{"compound": "InY2N3", "space_group": "#164", "system": "under an applied pressure of 10 GPa", "method": "HSE06@PBE", "calculated smallest direct gap [eV]": 3.121}
{"compound": "AlPtMo6", "space_group": "#115", "method": "EAM (force field)", "shear modulus (Hill average) [GPa]": 103.4, "Young's modulus (Hill average) [GPa]": 270.0, "elastic constant C11 [GPa]": 407.3, "elastic constant C12 [GPa]": 143.5, "elastic constant C13 [GPa]": 143.4, "elastic constant C33 [GPa]": 407.9}
{"compound": "K2NiF4-type Ca2SiO4", "space_group": "I4/mmm", "system": "+2% biaxial strain in the (110) plane, other dimensions held", "method": "vdW-DF-cx", "mean electron effective mass [electron masses]": 0.65}
{"compound": "CuAgO", "space_group": "#67", "system": "uniaxial strain ∥ [001]: +2.4%", "method": "DFT (PBE)", "lattice constant a [Å]": 6.021, "lattice constant b [Å]": 7.428, "lattice constant c [Å]": 4.246, "density [g/cm³]": 6.555, "mean distance to the nearest neighbour [Å]": 1.936, "shortest distance from Cu to its first shell of neighbours [Å]": 1.829}
{"compound": "GaIn7GeSe7", "space_group": "#156", "method": "vdW-DF-C09", "formation energy [eV per atom]": -0.35}
{"compound": "TlScS2", "space_group": "#194", "system": "+5.4% shear deformation between [0001] and [1-100]", "method": "HSE06 hybrid DFT", "calculated smallest direct gap [eV]": 2.655}
{"compound": "Ga7AlSb2As6", "space_group": "R3", "method": "DFT (PBEsol)", "volume [Å³ per atom]": 22.1}
{"compound": "Ti3MoSi3Ge", "space_group": "Pmm2", "method": "r2SCAN meta-GGA", "remark": "doubtful: it includes the strain energy of another functional's geometry", "formation energy [eV per atom]": -0.38}
{"compound": "HfNiGeSi", "space_group": "Pmn21", "method": "PET-OMat-S (machine-learned potential)", "formation energy [eV per atom]": -0.42}
{"compound": "NiCrTe2", "space_group": "#164", "method": "r2SCAN meta-GGA", "remark": "doubtful", "density of states within about 0.2 eV of the Fermi level [states/eV per atom]": 0.446, "mean Fermi velocity [10⁵ m/s]": 4.255, "spin polarisation near the Fermi level [%]": 42.36, "largest spin moment on one atom [μB]": 3.264}
{"compound": "NiPt2Co", "space_group": "#8", "method": "optB88-vdW", "density of states within about 0.2 eV of the Fermi level [states/eV per atom]": 1.242, "mean Fermi velocity [10⁵ m/s]": 2.663, "spin polarisation near the Fermi level [%]": -61.31, "largest spin moment on one atom [μB]": 1.869}
{"compound": "alpha-AlF3", "space_group": "R-3c", "method": "PET-OMat-S+D3(BJ) (machine-learned potential)", "elastic constant C44 [GPa]": 78.19, "Poisson's ratio (Hill average)": -0.020, "longitudinal speed of sound in a polycrystal [km/s]": 6.219, "transverse speed of sound in a polycrystal [km/s]": 4.440, "elastic Debye temperature [K]": 642.7}
{"compound": "Cd3ZnS3Se", "space_group": "Pm", "method": "r2SCAN meta-GGA", "volume [Å³ per atom]": 24.7}
{"compound": "WO3", "space_group": "#221", "system": "under biaxial strain of +2% in the (001) plane, other dimensions fixed", "method": "DFT (PBE)", "energy relative to the unstrained cell [meV/atom]": 20.20, "mean in-plane stress, positive in tension [GPa]": 11.65}
{"compound": "Pd2SrAsGe", "space_group": "#107", "method": "DFT (PBEsol)", "volume [Å³ per atom]": 19.4}
{"compound": "ZnTlGaO4", "space_group": "R3m", "system": "at 1.5 GPa", "method": "WC", "remark": "doubtful", "hole mass (harmonic mean over directions) [m_e]": 1.880}
{"compound": "In2Si2O7", "space_group": "C2/m", "system": "+2.4% uniaxial strain along [100], other dimensions held", "method": "DFT (PBEsol)", "energy relative to the unstrained cell [meV/atom]": 5.227, "uniaxial stress, positive in tension [GPa]": 6.029}
{"compound": "NbMo2TaS8", "space_group": "P-6m2", "method": "PBE+D3(BJ)", "volume [Å³ per atom]": 18.0}
{"compound": "Li2SbNbO6", "space_group": "#148", "system": "uniaxial strain ∥ [11-20]: +1%", "method": "DFT (PBE)", "calculated smallest direct gap [eV]": 3.140}
{"compound": "LaNi2Ge2", "space_group": "I4/mmm", "system": "at 8 GPa", "method": "PET-OMat-S (machine-learned potential)", "volume [Å³ per atom]": 16.4}
{"compound": "MnLiAs", "space_group": "#129", "method": "DFT (PBE)", "calculated band gap [eV]": 0.34}
{"compound": "MnS", "space_group": "#194", "system": "uniaxial strain ∥ [0001]: -3.6%", "method": "WC", "largest spin moment on one atom [μB]": 3.848, "experiment": "unstrained MnS (α, Fm-3m): ordered moment = 5 μB (for Mn, low temperature, neutron diffraction)"}
{"compound": "ilmenite-type KSbO3", "method": "HSE06 hybrid DFT", "calculated band gap [eV]": 4.19}
{"compound": "GeSi2", "space_group": "#164", "method": "DFT (PBE)", "lattice constant a [Å]": 3.937, "lattice constant c [Å]": 9.633, "density [g/cm³]": 3.308, "mean distance to the nearest neighbour [Å]": 2.384}